When neutral Ta_{i} in Ta2W2Mo3P7 [P3m1, trigonal] (vs. pure elements, 56 atoms/cell) is calculated with vdW-DF (remark: doubtful: it includes the strain energy of another functional's geometry), the ΔEf is 8.17 eV. We ran HSE06 hybrid DFT on neutral V_{Se} (6-fold site) in KCu3Se2 [C2/m, monoclinic] (vs. pure elements, 36 atoms/cell) (remark: doubtful: it includes the strain energy of another functional's geometry) and found that its ΔEf is 2.60 eV. When neutral V_{Ge} (next to 3 Ge and 1 Si) in Ge3Si2C [P3m1, trigonal] (vs. pure elements, 24 atoms/cell) is calculated with DFT-LDA (remark: doubtful: it includes the strain energy of another functional's geometry), the ΔEf is 1.54 eV. We ran r2SCAN meta-GGA on neutral C_{i} in TiHf5C5N [P2/m, monoclinic] (vs. pure elements, 24 atoms/cell) and found that its ΔEf is 4.20 eV. When a neutral Rh-on-Pt antisite in YRhPtSi2 [I-4m2] (25-atom cell, from the pure elements) is calculated with SevenNet-l3i5 (machine-learned potential), the ΔEf is -0.34 eV. When neutral V_{Co} (8-fold site) in TaCo6Al5 [Cmmm, orthorhombic] (vs. pure elements, 36 atoms/cell) is calculated with r2SCAN meta-GGA (remark: doubtful: it includes the strain energy of another functional's geometry), the ΔEf is 1.43 eV. When neutral V_{Si} (site 1 of 8) in SnSi8C [Cm, monoclinic] (vs. pure elements, 30 atoms/cell) is calculated with HSE06 hybrid DFT (remark: doubtful: it includes the strain energy of another functional's geometry), the ΔEf is 1.57 eV. We ran HSE06 hybrid DFT on neutral Zr_{Zn} in HfZrMoZn [P4mm, tetragonal] (vs. pure elements, 32 atoms/cell) (remark: doubtful: it includes the strain energy of another functional's geometry) and found that its ΔEf is 1.50 eV. We ran PET-OMat-S (machine-learned potential) on neutral V_{Ge} (site 2 of 2) in La8Ge5Te [I-4, tetragonal] (vs. pure elements, 28 atoms/cell) and found that its ΔEf is 2.50 eV. When a neutral Ba vacancy in BaMgS2O8 [R-3] (48-atom cell, from the pure elements) is calculated with SevenNet-l3i5 (machine-learned potential), the ΔEf is 9.80 eV. When neutral Vac_{V} (site 2 of 3) in V3Rh5 [Amm2, orthorhombic] (supercell of 32 atoms, under rhodium-rich conditions) is calculated with DFT (PBEsol), the ΔEf is 1.48 eV. We ran DFT (PBEsol) on neutral V_{Sb} in Au7AgGa2Sb2 [I4/mmm, tetragonal] (vs. pure elements, 24 atoms/cell) and found that its ΔEf is 0.86 eV.